r²SCAN gives an O atom (neighbours Zn at 2.07 Å (which has 4 O), In at 2.20 Å (5 O), In at 2.29 Å (5 O), In at 2.36 Å (5 O); 2.4 Å from the defect) at an O vacancy holding one H (charge -1; as H on metal; the missing O was bonded to 3 In; nearest metals In at 1.9 Å, In at 2.0 Å, In at 2.2 Å, Zn at 3.0 Å and In at 3.1 Å) in amorphous InGaZnO4 (remark: not checked against measurements; a learned potential made the glass; it may ionize in a larger cell; metals trap two of the electrons, and in HSE06 such forms are almost never as stable as charge +1; without the cell's charged background, about 0.2 eV higher per unit of positive charge; with the core hole its sign may differ) an O 1s BE shift (initial state only) vs. mean O BE of the defect-free film of -0.27 eV and a change in the atom's initial-state O 1s binding energy on introducing the defect of 0.67 eV. PBEsol gives the C11b MoSi2(110) / 4 atomic planes of hcp Ru(0001) / C11b MoSi2(110) junction (listed from the bottom up, matched at 1:3:1 surface cells, strained by up to 2.4%, close-packed rows parallel) (remark: the same calculation in r2SCAN missed its lab check; an idealized interface) an adhesion work at the Ru/top MoSi2 interface of 4.87 J m-2. harmonic transition-state theory on RPBE//rev-vdW-DF2 predicts that N(CH3)2(ads) → CH3NCH2(ads) + H(ads) on Si-terminated PtSi(011) (axes b < a < c) has a log10 of the forward rate constant in s⁻¹ at 200 °C of 4.2, a log10 of the forward rate constant in s⁻¹ at 300 °C of 5.5, a log10 of the forward rate constant in s⁻¹ at 400 °C of 6.5 and a log₁₀(k_−1/s⁻¹), reverse step, per site with θ = 1 for each reacting adsorbate, T = 300 °C of 5.6. r²SCAN+rVV10 predicts that adsorption system of HfCl4 on hydroxylated Al2O3(0001) (α phase), 15.3 bridging OH nm^-2 (coverage 0.73 per nm², intact) has a shortest adsorbate–surface Hf–O distance of 2.20 angstrom, a min. d(H···Cl), H-bond with surface O-H as the donor of 2.19 angstrom and a largest Hf-Cl bond length change, adsorbed minus free molecule of 0.243 angstrom. HSE06 on r²SCAN geometries predicts that an O vacancy holding two H (charge +1; as two H on metals; the missing O was bonded to 4 Zn; nearest metals Zn at 1.7 Å, Zn at 2.0 Å, Zn at 2.5 Å, Zn at 3.2 Å and Zn at 3.5 Å) in amorphous oxide of In and Zn in the atomic ratio 1:3 (remark: not checked against measurements; a learned potential made the glass; the structure isn't a minimum in HSE06; this form is never the stable one in HSE06) has a standard deviation σ of the entire In, Ga and H hyperfine pattern in ESR of 9.9 mT, a root-mean-square width of the entire electron spin resonance spectrum arising from indium, gallium and hydrogen hyperfine interactions (neglecting the nucleus that broadens it most) of 3.5 mT and a PR_spin (fraction of cell, ≈150 atoms) of 0.045. binary-encounter-Bethe (BEB) theory on Hartree-Fock orbitals with an ωB97M-V threshold predicts that gaseous Cu(dmap) (name: (1-dimethylamino-2-propoxo)copper) (remark: not checked against measurements; its ionization threshold is unsure; Hartree-Fock's electronic state may differ from DFT's) has a σ_max (total electron-impact ionization) of 19.1 Å² and a peak position of the electron-impact ionization cross section of 92 eV. PBEsol ΔSCF on r²SCAN geometries gives a carbon interstitial in alpha-quartz SiO2 (P3_221, No. 154) (charge +2, atom: O with 1 C at 1.28 Å and 1 Si at 1.73 Å, 1.3 Å from the defect) (remark: such values missed their lab check; metastable, as the same atoms form a lower defect) an O 1s BE shift vs. pristine crystal of 3.68 eV. r²SCAN+rVV10 gives polar orthorhombic (Pca21) HfO2 with Al on 6.25% of the cation sites and compensating vacancies on 1.56% of the O sites ((001) film at 0% biaxial strain, one quasi-random Hf30Al2O63 cell, uniform polarization reversal through the tetragonal structure) (remark: the tetragonal structure is distorted) a transition-state cell volume normalised by the number of cation sites of 33.00 Å³ and a calculated energy gap (at the transition state) of 4.3 eV.